Calculated properties

We ran r²SCAN+rVV10 on KTl2BiBr6 [R3] and found that its DOS effective mass m$_d$* of the conduction band is 1.4 m0, its conduction band effective density of states N$_c$ at 300 K is 4.1e+19 cm^-3, its energy separation between the two lowest conduction bands is 0.45 eV, its m$_h$* is 3.7 m0, its valence-band density-of-states effective mass is 3.6 m0 and its N$_V$ (300 K) is 1.7e+20 cm^-3. We ran DFT-r2SCAN on K$_4$CdZnGe$_2$ [C2/m] and found that its DOS effective mass m$_d$* of the conduction band is 0.90 m0, its conduction band effective density of states N$_c$ at 300 K is 2.1e+19 cm^-3, its energy separation between the two lowest conduction bands is 0.37 eV, its m$_h$* is 1.0 m0, its valence-band density-of-states effective mass is 1.1 m0 and its N$_V$ (300 K) is 2.8e+19 cm^-3. When Cs$_2$As$_3$ [Fmmm] is calculated with r²SCAN+rVV10, the DOS effective mass m$_d$* of the conduction band is 1.3 m0, the conduction band effective density of states N$_c$ at 300 K is 3.7e+19 cm^-3, the energy separation between the two lowest conduction bands is 0.21 eV, the m$_h$* is 0.71 m0, the valence-band density-of-states effective mass is 0.77 m0 and the N$_V$ (300 K) is 1.7e+19 cm^-3. When K$_2$HgGeCl$_6$ [R3] is calculated with r²SCAN+rVV10, the DOS effective mass m$_d$* of the conduction band is 0.78 m0, the conduction band effective density of states N$_c$ at 300 K is 1.7e+19 cm^-3, the energy separation between the two lowest conduction bands is 3.06 eV, the m$_h$* is 0.67 m0, the valence-band density-of-states effective mass is 2.5 m0 and the N$_V$ (300 K) is 1e+20 cm^-3.